{"formula": "a free-standing (211) film of 5 cation layers cut from antipolar orthorhombic (Pbca) Hf0.5Zr0.5O2", "case": "indexed on a 10.0 × 5.2 × 5.1 Å cell, Hf and Zr in alternate planes, in-plane lattice relaxed, with areas as cut, bare", "xc": "one-shot HSE06 on r²SCAN+rVV10 orbitals and geometries", "remark": "not checked against measurements", "surface energy (mean of both faces) [J m⁻²]": 1.1, "ΔE vs. bulk monoclinic (P21/c) [meV per cation]": 376.2, "energy of the parent bulk crystal relative to the bulk monoclinic (P21/c) phase [meV per cation]": 54.8}
{"formula": "a free-standing (211) film of 5 cation layers cut from antipolar orthorhombic (Pbca) HfO2", "case": "indexed on a 10.0 × 5.2 × 5.0 Å cell, at +3% biaxial strain, bare", "xc": "LDA on r²SCAN+rVV10 geometries", "remark": "not checked against measurements; it may have no barrier to the lower form; only metastable", "surface energy (mean of both faces, relative to the equally strained crystal) [J m⁻²]": 1.6, "total energy minus that of the strain-free bulk P21/c structure [meV per cation]": 604.7, "magnitude of the vacuum-level step across the film [eV]": 0.62}